Simulation summary

rev-vdW-DF2 gives the reaction H2* + Cl* → HCl* + H* on Si/Ti-terminated Ti5Si3(0001) (remark: this method missed its lab check; the program warned about an electronic state; only an estimate, as no saddle converged) an activation energy relative to the separately adsorbed reactants of 1.59 eV.

rev-vdW-DF2 predicts that the step in which adsorbed AlH(CH3)2Cl and adsorbed NiCl react to give adsorbed AlH(CH3)Cl and adsorbed Ni(CH3)Cl on Al-terminated NiAl(100) (remark: this method missed its lab check; a bond is so stretched that an adsorbate may be little more than its pieces) has an activation energy relative to the separately adsorbed reactants of 0.53 eV.

optB88-vdW//rev-vdW-DF2 gives the reaction Rh(C2H4)2(acac)* + H* → Rh(C2H4)2* + Hacac* on Rh(111) precovered with 10.2 H per nm² (1.57 nm² cell, Hacac: acetylacetone (enol), acac: acetylacetonate) (remark: the same calculation in rev-vdW-DF2 missed its lab check on clean surfaces' barriers; only an estimate, as no saddle converged) an activation energy relative to the separately adsorbed reactants of 1.06 eV.

optB88-vdW//rev-vdW-DF2 gives the reaction SiCH3* + H* → CH4* + Si* on Si/Ti-terminated C54-TiSi2(131) (axes a < b < c) (remark: the same calculation in rev-vdW-DF2 missed its lab check) an activation energy relative to the separately adsorbed reactants of 2.23 eV.

rev-vdW-DF2 gives the reaction MoO(OH)Br2* + H* → MoOBr2* + H2O* on Mo/Si-terminated tetragonal MoSi2(110) (remark: this method missed its lab check; the saddle is only one stage's, and another may be higher; DFT didn't follow the whole path) an activation energy relative to the separately adsorbed reactants of 1.83 eV.

RPBE//rev-vdW-DF2 gives the reaction Mo((CH3)3CN)2Cl2* + O* → Mo(CH3C(CH2)(CH3)N)((CH3)3CN)Cl2* + OH* on Mo(110) precovered with 9.1 O per nm² (1.75 nm² cell) (remark: an adsorbed state may be short-lived; it may split as it lands) an activation energy relative to the separately adsorbed reactants of 2.12 eV.

optB88-vdW//rev-vdW-DF2 predicts that the reaction Al(N(CH3)2)3* + ZrCpCl3* → Al(N(CH3)2)3Cl* + ZrCpCl2* on Al-terminated D023-ZrAl3(110) (remark: the same calculation in rev-vdW-DF2 missed its lab check) has an activation energy relative to the separately adsorbed reactants of 1.10 eV.

rev-vdW-DF2 predicts that the reaction Ir(EtCp)(CO)2* + O* → Ir(CO)2* + cyclo[C(CH2CH3)(O)CHCHCHCH]* on Ir(111) precovered with 7.4 O per nm² (lateral cell area: 1.61 nm²) (remark: this method missed its lab check on clean surfaces' barriers; the barrier may be too low, as DFT didn't follow the whole path; DFT didn't follow the whole path) has an activation energy relative to the separately adsorbed reactants of 1.62 eV.

r²SCAN+rVV10//rev-vdW-DF2 predicts that the reaction Zr(CH3O)* + H* → Zr* + CH3OH* on Si-terminated ZrSi2(021) (axes c < a < b) (remark: the same calculation in rev-vdW-DF2 missed its lab check; the path's real top is probably higher; only an estimate, as no saddle converged) has an activation energy relative to the separately adsorbed reactants of 2.43 eV.

optB88-vdW//rev-vdW-DF2 gives the reaction Co(iPr-amd)* + H* → Co* + HiPr-amd* on Co/Si-terminated CoSi2(110) (HiPr-amd: N,N'-diisopropylacetamidine, iPr-amd: N,N'-diisopropylacetamidinate) (remark: the same calculation in rev-vdW-DF2 missed its lab check) an activation energy relative to the separately adsorbed reactants of 1.07 eV.

RPBE//rev-vdW-DF2 gives the reaction Cu(hfac)(vtms)* + H* → Cu(vtms)* + Hhfac* on Al/Cu-terminated η2-CuAl(001) (axes b < c < a) (Hhfac: hexafluoroacetylacetone (enol), hfac: hexafluoroacetylacetonate, vtms: vinyltrimethylsilane, SiC5H12) (remark: the saddle is only one stage's, and another may be higher; DFT didn't follow the whole path) an activation energy relative to the separately adsorbed reactants of 1.47 eV.

optB88-vdW//rev-vdW-DF2 predicts that the surface reaction RuCl2(CO)3(ads) + AlCl3(ads) → RuCl(CO)3(ads) + AlCl4(ads) on Al/Ru-terminated RuAl(110) (remark: the same calculation in rev-vdW-DF2 missed its lab check; a much lower path may exist) has an activation energy relative to the separately adsorbed reactants of 1.44 eV.

r²SCAN+rVV10//rev-vdW-DF2 predicts that the H2O* + I* -> HI* + OH* step on the Si-terminated Mo5Si3(110) slab (remark: the same calculation in rev-vdW-DF2 missed its lab check) has an activation energy relative to the separately adsorbed reactants of 1.13 eV.

RPBE//rev-vdW-DF2 predicts that the surface reaction ZnF(ads) + H(ads) → Zn(ads) + HF(ads) on Pt(111) (remark: the path's real top is probably higher; only an estimate, as no saddle converged; the top lies below the separated reactants or products) has an activation energy relative to the separately adsorbed reactants of 0.59 eV.

optB88-vdW//rev-vdW-DF2 predicts that the reaction Si3H8* + Cl* → SiH3SiH2SiH2* + HCl* on Ru/Si-terminated CsCl-type RuSi(110) precovered with 7.2 Cl per nm² (lateral cell area: 0.97 nm²) (remark: the same calculation in rev-vdW-DF2 missed its lab check on clean surfaces' barriers; the surface itself rearranges; the layer rearranges into a higher form than its reference, and a lower one may exist; it may split as it lands; the barrier may be too high, as the path starts above the reactants' lowest state; the barrier may be too low, as DFT didn't follow the whole path) has an activation energy relative to the separately adsorbed reactants of 2.43 eV.

RPBE//rev-vdW-DF2 predicts that the reaction Ru(CH2CHCHCH2)(PhEt)* + O* → Ru(PhEt)* + CH2CHCHCH2O* on Ru(0001) precovered with 5.0 O per nm² (1.59 nm² cell, PhEt: ethylbenzene) (remark: a pose with a barely broken bond is lower; an adsorbed state may be short-lived; the barrier may be far too high, as the path may not begin at the reactant's lowest pose; only an estimate, as no saddle converged) has an activation energy relative to the separately adsorbed reactants of 1.59 eV.

RPBE//rev-vdW-DF2 predicts that the reaction of adsorbed AlI3 with adsorbed CuCl to form adsorbed AlClI3 and an adsorbed copper atom on Al/Cu-terminated θ-CuAl2(101) (remark: the path's real top is probably higher; only an estimate, as no saddle converged; further bonds break past the saddle) has an activation energy relative to the separately adsorbed reactants of 0.60 eV.

r²SCAN+rVV10//rev-vdW-DF2 predicts that the reaction ScCl3* + SiCl3* → ScCl2* + SiCl4* on Sc/Si-terminated ScSi(010) (axes c < a < b) (remark: the same calculation in rev-vdW-DF2 missed its lab check; only an estimate, as no saddle converged; a reactant or product has no intact minimum; further bonds break past the saddle) has an activation energy relative to the separately adsorbed reactants of 4.35 eV.

optB88-vdW//rev-vdW-DF2 gives the reaction Cu(Cp)* + O* → Cu(cyclo[CCHCHCHCH])* + OH* on Cu(111) (remark: the same calculation in rev-vdW-DF2 missed its lab check) an activation energy relative to the separately adsorbed reactants of 1.08 eV.

RPBE//rev-vdW-DF2 predicts that the surface reaction W(C2H5)Cl4* + H* ⟶ WCl4* + C2H6* on the W(110) slab (remark: only an estimate, as no saddle converged) has an activation energy relative to the separately adsorbed reactants of 1.43 eV.

optB88-vdW//rev-vdW-DF2 gives the surface reaction of adsorbed NiCl2 with adsorbed H, giving adsorbed NiCl and HCl, on the mixed Ni/Si-terminated (010) face of NiSi with axes ordered b < a < c (remark: the same calculation in rev-vdW-DF2 missed its lab check; the surface itself rearranges) an activation energy relative to the separately adsorbed reactants of 1.30 eV.

rev-vdW-DF2 predicts that AlCl + H → Al + HCl (all species adsorbed on Al-terminated Ni2Al3(10-11)) (remark: this method missed its lab check; probably too high; only an estimate, as no saddle converged) has an activation energy relative to the separately adsorbed reactants of 2.30 eV.

r²SCAN+rVV10//rev-vdW-DF2 predicts that the reaction NiCp(NO)* + O* → Ni(NO)* + cyclo[CH(O)CHCHCHCH]* on Ni(111) (remark: the same calculation in rev-vdW-DF2 missed its lab check; the barrier may be too low, as DFT didn't follow the whole path; only an estimate, as no saddle converged) has an activation energy relative to the separately adsorbed reactants of 2.18 eV.

r²SCAN+rVV10//rev-vdW-DF2 gives HfCl4* + SiCl3* → HfCl3* + SiCl4* over Si-terminated HfSi(210), with the axes ordered b < c < a (remark: the same calculation in rev-vdW-DF2 missed its lab check; further bonds break past the saddle; the top lies below the separated reactants or products) an activation energy relative to the separately adsorbed reactants of 1.84 eV.

r²SCAN+rVV10//rev-vdW-DF2 predicts that the reaction IrF6* + Si* → IrF5* + SiF* on Si-terminated IrSi(011) (axes b < a < c) precovered with 7.6 Si per nm² (1.57 nm² cell) (remark: the same calculation in rev-vdW-DF2 missed its lab check on clean surfaces' barriers; the surface itself rearranges; an adsorbed state may be short-lived; it may split as it lands; only an estimate, as no saddle converged; the top lies below the separated reactants or products) has an activation energy relative to the separately adsorbed reactants of -0.32 eV.

r²SCAN+rVV10//rev-vdW-DF2 gives the formation of Mo(NH2)Cl4* and HCl* from Mo(NH2)Cl5* and H* on the (001) facet of β-Mo2N terminated by both molybdenum and nitrogen (remark: the same calculation in rev-vdW-DF2 missed its lab check; may include the slab's own magnetism; a much lower path may exist; only an estimate, as no saddle converged) an activation energy relative to the separately adsorbed reactants of 1.41 eV.

RPBE//rev-vdW-DF2 predicts that the surface step H2* + Cl* → HCl* + H* on the mixed Al/Co-terminated CoAl(110) surface carrying 7.7 preadsorbed Cl per nm² (lateral cell area: 0.91 nm²) (remark: it may split as it lands; DFT didn't follow the whole path) has an activation energy relative to the separately adsorbed reactants of 0.93 eV.

r²SCAN+rVV10//rev-vdW-DF2 predicts that the reaction Hf(CH3)2Cp2* + H* → Hf(CH3)2(Cp)* + CpH* on Hf/N-terminated HfN(100) (remark: the same calculation in rev-vdW-DF2 missed its lab check; an adsorbed state has a lower form, perhaps behind a barrier; the saddle is only one stage's, and another may be higher; a lower minimum lies just before the saddle; DFT didn't follow the whole path) has an activation energy relative to the separately adsorbed reactants of 1.24 eV.

RPBE//rev-vdW-DF2 predicts that the reaction Co(iPr-amd)2* + H* → Co(iPr-amd)* + HiPr-amd* on Co/Si-terminated CoSi(100) precovered with 10.2 H per nm² (1.56 nm² cell, HiPr-amd: N,N'-diisopropylacetamidine, iPr-amd: N,N'-diisopropylacetamidinate) (remark: close to its periodic image, so may depend on the cell's size; the barrier may be far too high, as the path may not begin at the reactant's lowest pose) has an activation energy relative to the separately adsorbed reactants of 1.39 eV.

RPBE//rev-vdW-DF2 predicts that the reaction Co(Me-amd)2* + H* → Co(Me-amd)* + HMe-amd* on Co(0001) (HMe-amd: N,N'-dimethylacetamidine, Me-amd: N,N'-dimethylacetamidinate) has an activation energy relative to the separately adsorbed reactants of 1.48 eV.

r²SCAN+rVV10//rev-vdW-DF2 predicts that the reaction Al(CH3CH(CH2)CH3)2* + TiI4* → Al(CH3CH(CH2)CH3)2I* + TiI3* on Al-terminated Al3Ti(110) (remark: the same calculation in rev-vdW-DF2 missed its lab check; may include the slab's own magnetism) has an activation energy relative to the separately adsorbed reactants of 0.67 eV.